Compound, Space group, Case, Method, E_vac − E_VBM [eV]
marcasite-type FeP2, -, "(110)-oriented surface, P termination above P and 2 Fe, from the bulk band edges", HSE06, 6.40
La2Mn2O3Se2, I4/mmm, "(101) surface, ending in MnO over La, from the bulk band edges", r2SCAN, 3.22
Cu3VTeS3, R3m, "(10-11) surface, ending in half a plane of Cu over Te, from the bulk band edges", HSE06, 4.64
SrB2S4, R-3, "(01-15)-oriented surface, a half-occupied layer of S termination above 2 S and B, from the bulk band edges", r2SCAN, 6.73
beta-SiB3, -, "(110)-oriented surface, a half-occupied layer of B termination above Si and 2 B, from the bulk band edges", r2SCAN, 5.16
TlCs2Br5, Pnma, "(101)-oriented surface, CsTlBr termination above Br, from the bulk band edges", HSE06, 6.46
chalcopyrite ZnSiN2, -, "(101)-oriented surface, a half-occupied layer of N termination above Zn, from the bulk band edges", r2SCAN, 6.26
Bi4Ge3O12, I-43d, "(100)-oriented surface, a half-occupied layer of Ge termination above 2 O, from the bulk band edges", HSE06, 7.05
Cd2TeSe, P-4m2, "(100)-oriented surface, CdSe termination above CdTe, from the bulk band edges", r²SCAN+rVV10, 5.62
BeSe, P6_3/mmc, "(10-10)-oriented surface, Se termination above 2 Be, from the bulk band edges", r2SCAN, 5.75
Ce2NCl3, Ibam, "(011)-oriented surface, Ce termination above Cl, from the bulk band edges", HSE06, 4.88
V2P4S13, P-1, "(001)-oriented surface, P termination above S and 2 S, from the bulk band edges", HSE06, 6.59
LaCs3Br6, C2/c, "(100)-oriented surface, 0.5 Cs (out of 2 Cs) termination above 3 Br, Cs, La, Cs, 3 Br, 2 Cs and 2 Br, from the bulk band edges", r²SCAN+rVV10, 5.24
Cr4InCuS8, F-43m, "(110)-oriented surface, S termination above CrS and CuInCr2S4, from the bulk band edges", HSE06, 6.30
KNH2SO3, Pbcm, "(011)-oriented surface, H termination above N, H (out of HO), O (out of HO), O, S, O and 2 K, from the bulk band edges", HSE06, 7.15
AgSeS2O8, C2/m, "(10-1) surface, ending in O over 2 O, from the bulk band edges", r²SCAN+rVV10, 7.16
RuSbS, P2_1/c, "(010)-oriented surface, SbS termination above Ru, from the bulk band edges", HSE06, 5.47
ZrP2Se6, R3, "(0001)-oriented surface, 3 Se termination above P, from the bulk band edges", HSE06, 6.58
C8H10BaN2O7, C2/c, "(11-1)-oriented surface, H2O (out of CH4O2N) termination above CH, C (out of CO), O (out of CO), H, BaCO, CH2ON (out of CH4O2N) and CON, from the bulk band edges", HSE06, 6.86
PdCoZnO4, Imma, "(110)-oriented surface, Zn termination above CoPdO4, from the bulk band edges", r2SCAN, 4.92
BaGe2O5, Cmce, "(001)-oriented surface, Ba termination above 2 O, from the bulk band edges", r2SCAN, 4.99
CoBa2F6, I4/mmm, "(001)-oriented surface, F termination above Ba, from the bulk band edges", r²SCAN+U, 5.51
ZnCdHg2S4, I-42m, "(001)-oriented surface, a half-occupied layer of Hg termination above 2 S, from the bulk band edges", HSE06, 6.08
CaSeO4, Cmce, "(110)-oriented surface, O termination above O and CaSe, from the bulk band edges", HSE06, 9.21
Sc2GeTe4, C2/m, "(100)-oriented surface, a half-occupied layer of Ge termination above Te, from the bulk band edges", HSE06, 4.94
wollastonite-type CaGeO3, -, "(001)-oriented surface, O termination above Ca and GeO, from the bulk band edges", r2SCAN, 6.58
PdAg3F7, Cm, "(110)-oriented surface, F termination above Ag, F and F, from the bulk band edges", r2SCAN, 6.54
SrXe3F18P2, C2/m, "(100)-oriented surface, 2 F (out of 3 F) termination above 2 Xe and F, from the bulk band edges", r²SCAN+rVV10, 9.08
berthierite (FeSb2S4), Pnma, "(001) surface, ending in S over S and Fe, from the bulk band edges", r2SCAN, 5.45
C40 WSi2, -, "(10-11)-oriented surface, a half-occupied layer of Si termination above Si, from the bulk band edges", HSE06, 4.34
LaS2, Pnma, "(100) surface, ending in S over LaS, from the bulk band edges", r2SCAN, 5.31
AuCu2PS4, I-42m, "(001)-oriented surface, a half-occupied layer of Cu termination above 2 S, from the bulk band edges", r2SCAN, 4.79